Calculations on an ordered monolayer of the thiol C6H6S (R-SH → RS* + ½ H2, R = phenyl) on unmodified TiC (100) surface (Γ = 3.57 molecules nm⁻², 1/cell) with r²SCAN+rVV10 on rev-vdW-DF2 geometries (remark: this kind of calculation missed its lab check; such changes were mostly too negative) yield a coating-induced work function change of -1.70 eV.

Calculations on mercury on the germanium site in rutile GeO₂ (charge 0, spin 1, about D2h symmetry, nucleus: Ge with 6 O at 1.87 to 1.89 Å, 3.47 Å from the atom with the most spin, mean of 4 alike) with PBEsol on HSE06 geometries (remark: the isotropic part lacks core polarization) yield a ⁷³Ge Fermi contact hyperfine interaction of 0.66 MHz and a ⁷³Ge dipolar hyperfine constant T (A∥ = a_iso + 2T) of -0.10 MHz.